DFT results

PBEsol ΔSCF on r²SCAN+rVV10 geometries run on NiSi(010) (clean surface, Pnma indexing, b = shortest axis), C atom (in C3NiO3; bonded to O and Ni, and to Ni of the surface) of reacted Ni(CO)4 (split into C3NiO3 (on Ni and Si) and CO (on Ni)), adsorbate coverage of 0.89 per nm² (remark: its lab check passed, but had no case like this; the thin slab distorts; the surface is metastable, as it has a lower form; other products may be lower) finished: core-level C 1s binding energy (from the Fermi level, calibrated to one measured line) = 286.16 eV
DFT (PBEsol) run on anatase-type TiO2 with Ti-site co-doping by 2 Ga and 1 W per 8 formula units, lowest-energy ordering found, mechanically free, monoclinic Cm, ideal anatase axes chosen so that a ≤ b (remark: not checked against measurements) finished: lattice constant a = 3.761 Å, lattice constant b = 3.780 Å, lattice constant c = 9.692 Å, volume per formula unit = 34.45 Å³, largest deviation of a cell angle from 90° = 0.2 degrees
RPBE//rev-vdW-DF2 run on Cu(hfac)2 adsorbed on Al-terminated θ-CuAl2(001) precovered with 1.6 CH3CH(CH2)CH3 per nm², 1.83 nm² cell, hfac: hexafluoroacetylacetonate (remark: the same calculation in rev-vdW-DF2 missed its lab check on clean surfaces; the surface itself rearranges; an adsorbed state may be short-lived; it may split as it lands; the layer has a lower arrangement that the search missed) finished: adsorption energy (negative if bound) = -2.14 eV, change in adsorption energy from the clean surface (positive if weaker) = 1.14 eV
r²SCAN+rVV10 run on Mo adatom on free-standing 1L 1H-WS2 with a WS6 nanopore (one W and all six S bonded to it absent) (remark: this method missed its lab check; the empty opening is metastable) finished: binding energy (at its deepest site, against the free atom, positive if bound) = 6.75 eV, energy relative to the free atom (at the transition state for passing through) = -6.41 eV, energy relative to bulk Mo (at its deepest site) = -0.76 eV, energy relative to bulk Mo (at the transition state for passing through) = -0.42 eV, energy relative to an adatom on the pristine sheet (at its deepest site) = -5.94 eV, energy relative to an adatom on the pristine sheet (at the transition state for passing through) = -5.60 eV
PBE0-D3(BJ)//ωB97X-D3(BJ) run on gaseous TiH2Cl⁻, triplet, anion of: chlorodihydridotitanium (remark: the singlet is spin-contaminated, so the true gap is probably about twice this) finished: electronic energy of the singlet relative to the triplet = 0.32 eV
ωB97X-D3(BJ) run on gaseous CHCl2I⁺, doublet, cation of: dichloroiodomethane finished: largest Cl-C-H angle = 113 degrees, smallest Cl-C-I angle = 92 degrees, largest Cl-C-I angle = 115 degrees, H-C-I angle = 108 degrees
RPBE on r²SCAN geometries run on cubic Ru (elemental ruthenium) (#225), antimony on a ruthenium site at a coherent twin boundary (CTB) on (111) (remark: not checked against measurements; the reference site may not be converged) finished: segregation energy (on the site nearest the fault plane, negative if bound) = 0.388 eV, segregation energy (on the lowest site near the fault, negative if bound) = -0.014 eV
LAK run on hexagonal YRu3B2 (#191), geometry optimized at the r²SCAN level finished: product ρλ of resistivity and mean free path (constant mean free path, along a) = 13.0 ×10⁻¹⁶ Ω m², product ρλ of resistivity and mean free path (constant mean free path, along c) = 8.61 ×10⁻¹⁶ Ω m², product ρλ of resistivity and mean free path (constant mean free path, from the conductivity's mean over directions) = 11.1 ×10⁻¹⁶ Ω m²
LC-ωPBE-D3(BJ)/SMD//B3LYP-D4 run on Si–O bond cleavage in SiF3-OAs(OH)2 (a cluster model of As-doped oxide) by OH⁻ in aqueous solution, associative attack at 1 molar etchant, with 3 more water molecules included explicitly (remark: this method missed its lab check) finished: Gibbs energy of the reactant complex relative to the separated reactants (25 °C) = -11.3 kJ/mol, Gibbs energy of the first transition state relative to the separated reactants (Si-O forms and H transfer, 25 °C) = 7.0 kJ/mol, Gibbs energy of the first intermediate relative to the separated reactants (adduct, 25 °C) = -73.6 kJ/mol, Gibbs energy of the second transition state relative to the separated reactants (Si-O forms, 25 °C) = -35.2 kJ/mol, Gibbs energy of the second intermediate relative to the separated reactants (adduct, 25 °C) = -43.6 kJ/mol, Gibbs energy of the third transition state relative to the separated reactants (3 H transfers, 25 °C) = -16.2 kJ/mol
r2SCAN meta-GGA run on amorphous indium gallium zinc oxide with an atomic ratio of In:Ga:Zn = 5:1:3, O atom (bonded to 2 In and 2 Zn; 3.26 Å from the defect) at interstitial H (charge -1; as a hydroxyl; nearest metals Zn at 2.4 Å, In at 2.5 Å, In at 2.6 Å, In at 2.9 Å and In at 3.1 Å) (remark: not checked against measurements; a learned potential made the glass; it may ionize in a larger cell; metals trap two of the electrons, and in HSE06 such forms are almost never as stable as charge +1; includes a lasting rearrangement of the glass; without the cell's charged background, about 0.2 eV higher per unit of positive charge; with the core hole its sign may differ) finished: initial-state O 1s binding-energy shift (relative to its element's mean in the defect-free film) = 0.21 eV, initial-state O 1s binding-energy shift (relative to the same atom without the defect) = 0.02 eV
B2GP-PLYP-D3(BJ)//ωB97X-D3(BJ) run on gaseous Fe(CO)2(NO), name: dicarbonyl(nitrosyl)iron (remark: not checked against measurements; a ground state's spin is unsure) finished: adiabatic electron affinity = 1.90 eV
B3LYP-D4/C-PCM run on TS2 (SiH(GeH3)(OH)-GeH3 + HF, Si–Ge cleavage, SiGe cluster model, aq.), 3 further explicit waters, etchant at 1 mol/L, associative path; at this point: Si-Ge breaks finished: Si-Ge distance (bond to the leaving group) = 3.485 Å, magnitude of the imaginary frequency = 55 cm-1
ωB97M-V//PBE0-D3(BJ) run on gas-phase reaction Sn(dmamp)2 + H2O → Sn(OH)(dmamp) + Hdmamp, dmamp: 1-dimethylamino-2-methyl-2-propoxo (remark: not checked against measurements; the saddle lies below the separated products; the barrier from the reactants' complex may be much higher) finished: activation enthalpy at 298 K (one step, from separated reactants) = 36.5 kJ/mol, Gibbs energy of activation at 298 K and 1 bar (one step, from separated reactants) = 84 kJ/mol, Gibbs energy of activation at 500 K and 1 bar (one step, from separated reactants) = 117 kJ/mol, Gibbs energy of activation at 700 K and 1 bar (one step, from separated reactants) = 149 kJ/mol
r²SCAN+rVV10 run on H-terminated Ge(110) except at the reaction site, reaction PH2C(CH3)3(g) → PH2* + C(CH3)3* (dissociative adsorption) at two bonded surface atoms (bare Ge and bare Ge), 1.36 nm² simulation cell finished: length of the new P-Ge bond in the product = 2.36 Å, length of the new C-Ge bond in the product = 2.04 Å
ωB97M-V//r²SCAN+rVV10 run on β-Si3N4(0001) surface terminated with 6.0 OH nm⁻² and 6.0 NH nm⁻², reaction O-[C3H9Si]* + Hf(NMe2)4 → O-Hf(NMe2)3* + [C3H9Si]NMe2 (Hf(NMe2)4 = tetrakis(dimethylamido)hafnium) at a full inhibitor layer of (dimethylamino)trimethylsilane (bound by SiMe3(NMe2) + H* → SiC3H9* + C2H7N; 2.0 per nm²), 1.50 nm² periodic slab model (remark: not checked against measurements; the slab has a lower form) finished: reaction energy (from the separated reactants to the adsorbed products) = 0.81 eV, reaction energy (from the separated reactants to the separated products) = -0.78 eV
harmonic transition-state theory on rev-vdW-DF2 run on the reaction SiF3N(CH3)2* → N(CH3)2* + SiF3* on Si-terminated C49-TiSi2(021) (axes a < c < b) (remark: this method missed its lab check on barriers; DFT didn't follow the whole path) finished: log10 of the forward rate constant in s⁻¹ (200 °C) = 3.6, log10 of the forward rate constant in s⁻¹ (300 °C) = 4.8, log10 of the forward rate constant in s⁻¹ (400 °C) = 5.6, log10 of the backward rate constant in s⁻¹ (300 °C, per site at unit coverages) = -0.6, log10 of the reaction probability per collision from the gas (300 °C) = -8.2
r2SCAN meta-GGA run on amorphous indium gallium zinc oxide with an atomic ratio of In:Ga:Zn = 4:1:1, In atom (bonded to 6 O; 2.57 Å from the defect) at interstitial H (charge +1; as a hydroxyl; nearest metals In at 2.5 Å, In at 2.6 Å, In at 2.8 Å, Ga at 3.1 Å and In at 3.1 Å) (remark: not checked against measurements; a learned potential made the glass; without the cell's charged background, about 0.2 eV higher per unit of positive charge; with the core hole its sign may differ) finished: initial-state In 1s binding-energy shift (relative to its element's mean in the defect-free film) = 0.12 eV, initial-state In 1s binding-energy shift (relative to the same atom without the defect) = 0.38 eV
PBE0-D3(BJ)//ωB97X-D3(BJ) run on gas-phase EI fragmentation SiCl2(C2H4) + e⁻ → [SiCl(C2H4)]⁺ (rearrangement ion) + Cl + 2e⁻ (remark: not checked against measurements) finished: thermochemical threshold energy at 0 K = 11.89 eV
LAK + Landauer transport run on interstitially H-doped Σ9 (221)[1-10] STGB in NiAl (structure type CsCl), solute coverage 4.06 atoms/nm² (remark: the same calculation in r2SCAN missed its lab check on pure metals' clean boundaries; a lower structure may exist; may not be converged) finished: specific resistance added to the clean boundary's = 0.020 fΩ m², specific resistance = 1.20 fΩ m², mean electron reflection probability = 56.0 %, Landauer conductance per area = 0.4662 ×10¹⁵ S/m²
r²SCAN+rVV10//rev-vdW-DF2 run on hexagonal TaSi2 (tantalum disilicide) (#181), (10-11) surface, outer planes as cut: Si/Si/Si/Si at depths of 0.0/0.6/0.7/1.3 Å (remark: not checked against measurements) finished: work function = 5.1 eV [expt.: TaSi2 (P6222): work function = 4.71 eV (298 K)]
r²SCAN+rVV10//rev-vdW-DF2 run on dissociation of adsorbed SiH into adsorbed H and Si on Si-terminated tetragonal MoSi2(112) (remark: not checked against measurements; the surface itself rearranges) finished: reaction energy (each species adsorbed separately) = -0.34 eV
HISS run on interstitial H in amorphous In-Ga-Zn oxide (In:Ga:Zn = 1:3:2) (remark: a learned potential made the glass; not checked against measurements; some of its traps are shallow in r2SCAN, and may ionise in a larger cell) finished: standard deviation over sites of the energy as a hydroxyl beside two trapped electrons less that as a hydride (charge -1) = 0.43 eV
ωB97M-V//ωB97X-D3(BJ) run on gaseous RuCl(CO), name: carbonylchlororuthenium finished: Ru 4d share of the extra electron's orbital in the relaxed anion = 100 %, root-mean-square radius of the extra electron's orbital in the relaxed anion = 1.1 Å
r²SCAN+rVV10 run on hydroxylated monoclinic ZrO2(-111), with 4.5 bridging OH per nm², reaction Hf(NO3)4 → Hf(NO3)3* + NO3*, 1.33 nm² cell (remark: not checked against measurements) finished: reaction energy (from the separated reactants to the adsorbed products, with the surface annealed) = -3.47 eV
PBE0-D3(BJ) on a saddle from the learned potential OrbMol-v2 run on the gas-phase protolysis MoH2Cp2 + N2H4 → MoH(NH2NH)Cp2 + H2 (remark: not checked against measurements; DFT didn't confirm this saddle) finished: transition-state electronic energy relative to the separated reactants (singlet path, step 2 of 2) = 222.8 kJ/mol
ωB97M-V/SMD//B3LYP-D4 run on breaking of the Si-Si bond by HF2⁻ in aqueous solution (silicon below its native oxide modeled as the cluster Si(OSiH3)3-SiH3), associative attack at 1 molar etchant, with 3 more water molecules included explicitly (remark: this method missed its lab check) finished: electronic energy of the reactant complex relative to the separated reactants = -26.0 kJ/mol, electronic energy of the first transition state relative to the separated reactants (Si-F forms) = -26.6 kJ/mol, electronic energy of the first intermediate relative to the separated reactants (adduct) = -38.1 kJ/mol, electronic energy of the second transition state relative to the separated reactants (Si-Si breaks) = -2.3 kJ/mol, electronic energy of the second intermediate relative to the separated reactants (with the bond broken and a new group on the center) = -15.2 kJ/mol, electronic energy of the third transition state relative to the separated reactants (2 H transfers) = -5.4 kJ/mol
scalar-relativistic r²SCAN run on Ba + La system (two neutral atoms in free space), La → Ba (at rest), vs. E_lab, classical scattering on the repulsive part of V(r), lowest state found (remark: not checked against measurements) finished: nuclear stopping cross section (at 201 eV) = 672 eV Å², nuclear stopping cross section (at 603 eV) = 1230 eV Å², nuclear stopping cross section (at 2011 eV) = 2180 eV Å², nuclear stopping cross section (at 6034 eV) = 3470 eV Å²
harmonic transition-state theory on r²SCAN+rVV10//rev-vdW-DF2 run on SiBrI2* → SiBrI* + I* on the Si-terminated Mo3Si(110) surface (remark: the same calculation in rev-vdW-DF2 missed its lab check on barriers) finished: log10 of the forward rate constant in s⁻¹ (200 °C) = 10.7, log10 of the forward rate constant in s⁻¹ (300 °C) = 11.0, log10 of the forward rate constant in s⁻¹ (400 °C) = 11.3, log10 of the backward rate constant in s⁻¹ (300 °C, per site at unit coverages) = 11.0
r²SCAN+rVV10 run on Pt(111)/w-AlN(0001)/Pt(111) capacitor in short circuit, 8-cation-layer film, fcc Pt electrodes strained to the film's lattice, monodomain, sharp interfaces (remark: this method missed its lab check; an electrode reconstructed; includes any change in the interface's bonding) finished: change in the electron barrier on polarization switching (pointing away from the electrode minus toward it) = 0.01 eV, change in the electron barrier on polarization switching (pointing away from the electrode minus toward it, scaled to a thick film) = 0.01 eV, effective screening length = 0.000 Å
rev-vdW-DF2 run on subsurface interstitial N under the Si-terminated MnP-type RhSi(011) surface, axes b < a < c, 1.3 N atoms/nm², most stable site up to 2.15 Å deep finished: largest displacement of a host atom = 0.64 Å, strain energy of the host lattice = 1.69 eV
ωB97M-V/SMD//B3LYP-D4 run on oxidation of Ga(OH)2(H2O)-PH2 (cluster representation of GaP) at its Ga–P bond by the aqueous H2O2/H3O⁺ system, 3 additional explicit water molecules, 1 M preassociated etchant, stepwise oxidation (remark: this method missed its lab check; includes the metal's uptake of water; the metal may hold too few waters) finished: Gibbs energy of the reactant complex relative to the separated reactants (25 °C) = -33.2 kJ/mol, Gibbs energy of the first intermediate relative to the separated reactants (with the bond whole and no new group other than water on the metal after the oxidant has split, 25 °C) = -351.9 kJ/mol, Gibbs energy of the second transition state relative to the separated reactants (H transfer, 25 °C) = -347.5 kJ/mol, Gibbs energy of the second intermediate relative to the separated reactants (with the bond whole and no new group other than water on the metal after the oxidant has split, 25 °C) = -357.6 kJ/mol, Gibbs energy of the third transition state relative to the separated reactants (Ga-O forms, 25 °C) = -345.5 kJ/mol, Gibbs energy of the third intermediate relative to the separated reactants (with the bond whole and a new group other than water on the metal after the oxidant has split, 25 °C) = -360.8 kJ/mol
r2SCAN meta-GGA run on Ir substituting for Ti in amorphous Ti47N33O20, mean of the per-site values (remark: not checked against measurements; a learned potential made the glass) finished: substitution energy (against bulk Ir and bulk Ti) = 3.83 eV